Computed values

With HSE06 hybrid DFT, we obtain for a neutral B interstitial defect in monoclinic Pd2AuAg2In2 (C2/m) (relative to the pure elements, supercell of 28 atoms) (remark: doubtful: it includes the strain energy of another functional's geometry) a defect formation energy of 1.54 eV.

Calculations on a neutral Co-on-Sb antisite in CoPdSb2 (P-3m1) (36-atom cell, from the pure elements) with DFT (PBEsol) yield a defect formation energy of 2.07 eV.

With HSE06 hybrid DFT, we obtain for a neutral Cd-on-Sn antisite (site 2 of 3) in CdSn3O4 (P21/m) (32-atom cell, from the pure elements) (remark: doubtful: it includes the strain energy of another functional's geometry) a defect formation energy of 1.76 eV.

With HSE06 hybrid DFT, we obtain for a neutral vacant Cd site (next to 4 Te) in monoclinic MgCd4Se2Te3 (Cm) (relative to the pure elements, supercell of 30 atoms) (remark: doubtful: it includes the strain energy of another functional's geometry) a defect formation energy of 3.36 eV.